Simulation summary

Within r2SCAN meta-GGA, Ni4AlSi2 (space group P2_1/m) is found to have a width of hyperbolic range of 0.00 eV and a mean interband ε2 from 800 to 2500 nm of 37. YAgZn17 (space group R3m) was studied in r2SCAN meta-GGA, where its width of hyperbolic range equals 0.00 eV and its mean interband ε2 from 800 to 2500 nm equals 77. Within r2SCAN meta-GGA, C14 TiZn2 (space group P63/mmc) is found to have a width of hyperbolic range of 0.00 eV and a mean interband ε2 from 800 to 2500 nm of 37. Within r2SCAN meta-GGA, LaMgPdSi2 (space group I-4m2) is found to have a width of hyperbolic range of 0.00 eV and a mean interband ε2 from 800 to 2500 nm of 21. Within r2SCAN meta-GGA, CoNi2Ir (space group Pmm2) is found to have a width of hyperbolic range of 0.00 eV and a mean interband ε2 from 800 to 2500 nm of 53. Zr2Ni14Si3 (space group R-3m) was studied in r2SCAN meta-GGA, where its width of hyperbolic range equals 0.00 eV and its mean interband ε2 from 800 to 2500 nm equals 63. ordered Sn3AsTe1.5Se0.5 (space group C2/m) was studied in r2SCAN+rVV10, where its width of hyperbolic range equals 0.00 eV and its mean interband ε2 from 800 to 2500 nm equals 25. Within r2SCAN meta-GGA, Zr4InC2Sb (space group P-6m2) is found to have a width of hyperbolic range of 0.00 eV and a mean interband ε2 from 800 to 2500 nm of 35. Within r2SCAN meta-GGA, Pt2Cu3Zn6 (space group P1) is found to have a width of hyperbolic range of 0.00 eV and a mean interband ε2 from 800 to 2500 nm of 46. Y8SiP3Se4 (space group R-3m) was studied in r2SCAN meta-GGA, where its width of hyperbolic range equals 0.00 eV and its mean interband ε2 from 800 to 2500 nm equals 1.5. Ba2IrSnN (space group P4/mmm) was studied in r2SCAN+rVV10, where its width of hyperbolic range equals 0.00 eV and its mean interband ε2 from 800 to 2500 nm equals 33. Within r2SCAN meta-GGA, Ca8AgSn2 (space group C2/m) is found to have a width of hyperbolic range of 0.00 eV and a mean interband ε2 from 800 to 2500 nm of 26. Ni5RuZn6 (space group Cmmm) was studied in r2SCAN meta-GGA, where its width of hyperbolic range equals 0.00 eV and its mean interband ε2 from 800 to 2500 nm equals 37. Within r2SCAN meta-GGA, Au3AlSn2 (space group Pm) is found to have a width of hyperbolic range of 0.00 eV and a mean interband ε2 from 800 to 2500 nm of 63. Within r2SCAN meta-GGA, PtGaO2 (space group R-3m) is found to have a width of hyperbolic range of 1.30 eV and a mean interband ε2 from 800 to 2500 nm of 7.2. Ca2AuSn (space group P4/mmm) was studied in r2SCAN meta-GGA, where its width of hyperbolic range equals 0.06 eV and its mean interband ε2 from 800 to 2500 nm equals 35. CaPtInGa (space group Cmc21) was studied in r2SCAN meta-GGA, where its width of hyperbolic range equals 0.00 eV and its mean interband ε2 from 800 to 2500 nm equals 26. Within r2SCAN meta-GGA, Sc6PdTe2 (space group P-62m) is found to have a width of hyperbolic range of 0.00 eV and a mean interband ε2 from 800 to 2500 nm of 31. Within r2SCAN meta-GGA, Ca4Y3ScSe8 (space group R-3m) is found to have a width of hyperbolic range of 0.04 eV and a mean interband ε2 from 800 to 2500 nm of 3.3. Within r2SCAN meta-GGA, Ca2PdZn6 (space group P-3m1) is found to have a width of hyperbolic range of 0.00 eV and a mean interband ε2 from 800 to 2500 nm of 51. Within r2SCAN meta-GGA, MgGaN (space group P4/nmm) is found to have a width of hyperbolic range of 2.27 eV and a mean interband ε2 from 800 to 2500 nm of 3.2. Within r2SCAN+rVV10, Co2AsTe2 (space group P6_3/mmc) is found to have a width of hyperbolic range of 0.00 eV and a mean interband ε2 from 800 to 2500 nm of 31. La3Au4Zn4 (space group Immm) was studied in r2SCAN meta-GGA, where its width of hyperbolic range equals 0.00 eV and its mean interband ε2 from 800 to 2500 nm equals 46. Y3Mg7Ru (space group P6_3/mmc) was studied in r2SCAN meta-GGA, where its width of hyperbolic range equals 0.00 eV and its mean interband ε2 from 800 to 2500 nm equals 57.